First-principles data

We ran r2SCAN on La3GaN (Pm-3m, cubic) and found that its E_form is -0.95 eV/atom.
When Ba15PbHf4Ti12O48 (Cm, monoclinic) is calculated with HSE06, the E_form is -3.23 eV/atom.